Mg$_8$Fe$_2$O$_{11}$ (P$\bar{3}$m1); r2SCAN meta-GGA; max. atomic moment: 3.46 Bohr magnetons; saturation magnetization: 0.00 T; energy of the lowest non-ferromagnetic order relative to the ferromagnetic state: -356 meV per magnetic atom
Pb$_3$(AsO$_4$)$_2$ (C2/c); r2SCANh; calculated band gap: 4.65 eV
Ti7TaFe8 (Pm-3m); r2SCAN meta-GGA; E$_{form}$: -0.20 eV per atom
VO (R$\bar{3}$m); HSE06 hybrid DFT; max. atomic moment: 2.34 Bohr magnetons; saturation magnetization: 1.66 T
Ra$_6$Bi$_2$O$_{11}$ (P1); r2SCAN meta-GGA; density: 8.59 g/cm³; ΔE vs. competing phases: -51 meV/atom; cohesive energy per atom: 4.53 eV per atom
Mn$_2$CuAl$_3$ (C2/m); r2SCAN meta-GGA; average volume per atom: 13.6 Å3/atom
Nb12MnIr3 (Fm-3); r2SCAN meta-GGA; density: 10.64 g/cm³; ΔE vs. competing phases: 2 meV/atom; cohesive energy per atom: 6.73 eV per atom; DOS at the Fermi level: 0.62 per eV per atom
YInN$_2$ (P$\bar{3}$m1); r2SCAN meta-GGA; average volume per atom: 13.9 Å3/atom
Tl$_5$PbSi$_3$ (P2$_1$/m); r2SCAN meta-GGA; average volume per atom: 27.0 Å3/atom
Sr$_4$S$_3$ (I$\bar{4}$3d); r2SCAN meta-GGA; average volume per atom: 26.6 Å3/atom
Ti2SeS2 (C2/m); HSE06+D3; calculated band gap: 0.00 eV
Hf2O3Se (P21/c); r2SCAN+rVV10; average volume per atom: 13.1 Å3/atom